{"compound": "CH3CNHCH3 adsorbed on the Co/Si termination of CoSi2(110)", "method": "rev-vdW-DF2", "minimum adsorbate–surface C–Si distance [Å]": 1.91, "minimum adsorbate–surface C–Co distance [Å]": 2.02, "minimum adsorbate–surface N–Co distance [Å]": 2.02, "C–C bond length in the adsorbate [Å]": 1.50, "longest intra-adsorbate C-N bond length [Å]": 1.47}
{"compound": "CH3 adsorbed on Si-terminated MnP-type RhSi(011) (axes b < a < c) precovered with 4.4 PF3 per nm²", "system": "1.58 nm² cell", "method": "rev-vdW-DF2", "minimum adsorbate–surface C–Si distance [Å]": 1.89, "C–H bond length in the adsorbate [Å]": 1.10}